First-principles data

Formula	Case	Functional	Remark	⁶⁹Ga isotropic hyperfine coupling [MHz]	b(⁶⁹Ga) (axial hf term, A∥ = a + 2b) [MHz]
beta-Ga2O3	Be-on-Ga substitution adjacent to an In-on-Ga substitution, charge +1, spin 1, on the Ga site with 4 O at a mean 1.84 Å and the Ga site with 6 O at a mean 2.00 Å, about C1 symmetry, nucleus: Ga with 4 O at 1.82 to 1.93 Å, 3.2 Å from the atom with the most spin	HSE06	the isotropic part lacks core polarization	-31.9	0.57
wurtzite GaN	Fe-on-Ga substitution adjacent to a Li interstitial defect, charge 0, spin 2, about Cs symmetry, nucleus: Ga with 4 N at 1.91 to 1.96 Å, 3.06 Å from the atom with the most spin, mean of 2 alike	PBEsol on HSE06 geometries	the isotropic part lacks core polarization	12.6	0.90
zincblende GaP	antisite P on the Ga sublattice, charge -1, spin 1/2, about C3v symmetry, nucleus: Ga with 4 P at 2.35 to 2.37 Å, 3.99 Å from the atom with the most spin, mean of 6 alike	DD-PBE0 on HSE06 geometries	the isotropic part lacks core polarization	-11.0	1.07